DFT results

Task: estimate the CAM-B3LYP result for AlGa4In3As8 (space group #6) (+1% isotropic strain within the (010) plane).
Answer: computed band gap 2.84 eV

Task: estimate the DD-PBE0 result for HfCaNa2Te4 (space group #10).
Answer: computed band gap 0.96 eV

Q: What does GW (G₀W₀@r²SCAN) give for BiLa6SbO6 (space group #8)?
A: The computed band gap is 1.48 eV.

Task: estimate the BEEF-vdW result for V3Te4 (space group #12).
Answer: computed band gap 0.00 eV

Task: estimate the SCAN+rVV10 result for RuLaLiCsO6 (space group #216).
Answer: computed band gap 0.00 eV

Q: What does r2SCAN give for Cu2AgS2O10 (space group #12) (pressurized to 5 GPa)?
A: The computed band gap is 0.00 eV.

Task: estimate the WC result for BiCuAu2 (space group #225).
Answer: computed band gap 0.00 eV

Q: What does WC give for Nb5B6 (space group Cmmm)?
A: The computed band gap is 0.00 eV.

Task: estimate the HSE06 result for Ni4Pt3PdFe6 (space group #1).
Answer: computed band gap 0.00 eV

Task: estimate the HSE06 result for Pb4H8N2S2 (space group #15) (in the unit cell of Sn4H8N2S2).
Answer: computed band gap 2.32 eV

Task: estimate the HSE12s result for trisilver phosphate (space group #215).
Answer: computed band gap 1.70 eV

Q: What does HSEsol give for Rh2TaMg (space group #225)?
A: The computed band gap is 0.00 eV.